compound  symmetry  functional  N(E) within ~0.2 eV of E_F [states/eV per atom]
tetragonal TiVAl6  P4/mmm  r2SCAN-L  0.345